Compound, Space group, Theory, Remark, Average electron effective mass [m0]
ordered ZnS₀.₂₅Se₀.₅Te₀.₂₅, I4̄2m, GGA-PBEsol, -, 0.10
Ba₃Zn₂O₅, Immm, HSE06, doubtful, 0.39